Calculated properties

r²SCAN+rVV10 run on CuLa2KS4 (space group Cmcm, #63) finished: occupied Cu 3d band centre relative to the VBM = -1.51 eV, per-atom electron population of the occupied S(3p) states = 4.8, occupied S 3p band centre relative to the VBM = -2.45 eV
r²SCAN+rVV10 run on C12H12CoS (space group C2, #5) finished: occupied S 3p band centre relative to the VBM = -4.27 eV
r²SCAN+rVV10 run on AgYbFr2Cl6 (space group Fm-3m, #225) finished: occupied Cl 3p band centre relative to the VBM = -2.14 eV
r²SCAN+rVV10 run on Rb5InI6 (space group C2/m) finished: occupied I 5p band centre relative to the VBM = -1.43 eV
r²SCAN+rVV10 run on InAuNa2Cl6 (space group P1, #1) finished: occupied Cl 3p band centre relative to the VBM = -2.31 eV
r²SCAN+rVV10 run on Cs2NaYSb2 (space group Ibam) finished: occupied Sb 5p band centre relative to the VBM = -0.98 eV
r²SCAN+rVV10 run on In4Hg3I4 (space group P-1, #2) finished: occupied I 5p band centre relative to the VBM = -2.68 eV
r²SCAN+rVV10 run on SnCsIBr2 perovskite (space group P4/mmm, #123) finished: occupied I 5p band centre relative to the VBM = -3.51 eV, per-atom electron population of the occupied Br(4p) states = 5.5, occupied Br 4p band centre relative to the VBM = -3.87 eV